When an In atom (bonded to 5 O; 2.57 Å from the defect) at interstitial H (charge -1; as a hydroxyl; nearest metals In at 2.5 Å, Zn at 2.6 Å, In at 2.6 Å, Ga at 2.8 Å and Zn at 2.8 Å) in amorphous phase of InGaZnO4 (3 K/ps quench) is calculated with HSE06 on r²SCAN geometries (remark: such values missed their lab check, which had only other elements; a learned potential made the glass; it may ionize in a larger cell; metals trap two of the electrons, and in HSE06 such forms are almost never as stable as charge +1), the ¹¹⁵In NMR quadrupolar coupling parameter C_Q is 90 MHz.